Simulation summary

formula	symmetry	system	measured	functional	remark	result
hexagonal Nb5Ge3	-	neutral niobium-site vacancy (8-fold site), Ge-rich environment, 32 atoms per supercell	-	DFT-LDA	doubtful: it includes the strain energy of another functional's geometry	defect formation energy 1.07 eV
Ni4Rh2WNb	Cmmm	-	-	HISS	-	volume 12.4 Å^3/atom
η-AuSn4	Ccce	(010) surface, 5.9 Å film	-	r2SCAN+D3(BJ)+SOC	doubtful	density of states within about 0.2 eV of the Fermi energy 0.452 states/eV per atom
Cr5MgSe8	F-43m	-	-	OFR2	-	calculated VBM–CBM gap 0.00 eV
GaCeO3	Pnma	-	-	SevenNet-l3i5 (machine-learned potential)	-	volume 12.1 Å^3/atom
Zn3CdS3Se	P3m1	neutral zinc-site vacancy (next to 4 S), 32-atom host supercell	-	r2SCAN meta-GGA	-	calculated largest gap near EF 1.956 eV; calculated electronic gap between occupied and empty levels 0.000 eV
Cs4Co2Se3SF2	Cm	-	-	HSE06 hybrid DFT	doubtful	harmonic mean of the directional hole effective masses 1.339 m0
CaY2In9	P4/mmm	neutral O interstitial, 24-atom cell	-	r2SCAN+rVV10	-	density of states within about 0.4 eV of the Fermi energy 0.382 states/eV per atom
AlGa4InSb6(010) slab	Cm	slab thickness = 13.1 Å	-	HISS+SOC	-	calculated Eg^dir 1.614 eV
BiGaBa	P3m1	-	-	PET-MAD-S 1.6 (machine-learned potential)	-	volume 34.1 Å^3/atom
CuLaMgP2(11-20) slab	P3m1	slab thickness = 4.1 Å	-	GGA-PBEsol	-	electron affinity χ 2.67 eV
MnMg2Se3	Cm	neutral selenium-site vacancy (next to 2 Mg and 2 Mn), 30-atom host supercell	-	PBEsol+DMFT	not the ground state	max. long-lived d moment (PM state) 4.862 μ_B; max. d-shell μ_inst 4.877 μ_B
VMoNb2S8	P-6m2	phosphorus dopant on a sulfur site (site 2 of 4), 1 out of 24	-	rVV10	doubtful	total spin moment ms of the cell 3.491 μ_B
anatase HfO2(110) slab	-	slab thickness = 8.4 Å	HfO2 (phase not stated): electron affinity 2.7 eV	DFT-LDA	-	electron affinity χ 2.86 eV
SnGeO4	I41md	antimony dopant on a germanium site, Sb doping level: 25%	-	optPBE-vdW	-	calculated largest gap near EF 0.545 eV; calculated electronic gap between occupied and empty levels 0.000 eV
BaCa2Mg	P4mm	(110) surface, 8.7 Å film	-	r2SCAN meta-GGA	doubtful	density of states within about 0.2 eV of the Fermi energy 1.275 states/eV per atom
AcScTeO6	P312	-	-	HISS	-	calculated Eg^dir 5.795 eV; harmonic mean of the directional hole effective masses 1.835 m0
VTiW2O8	Imm2	-	-	r2SCAN meta-GGA	-	density of states within about 0.4 eV of the Fermi energy 0.465 states/eV per atom
InRh3	P63/mmc	-	-	r2SCAN meta-GGA	-	volume 15.2 Å^3/atom
Ni6Y2B(111) slab	Fm-3m	slab thickness = 13.4 Å	-	r2SCAN meta-GGA	-	electron work function 3.76 eV
In5AgLa	P4/mmm	neutral lanthanum-on-silver antisite, 28-site supercell, all Δμ = 0 relative to the elemental phases	-	GGA-PBEsol	-	defect formation energy 2.01 eV
Ba2SrAg6	P-31m	neutral C interstitial, 27-atom cell	-	optB88-vdW	-	density of states within about 0.4 eV of the Fermi energy 0.421 states/eV per atom
Sn2AlNb5	I4/mcm	-	-	GGA-PBEsol	-	bulk modulus B 169 GPa
AgC4N3	Ima2	platinum dopant on a silver site, 1 out of 6	-	OFR2	-	calculated largest gap near EF 1.818 eV; calculated electronic gap between occupied and empty levels 0.613 eV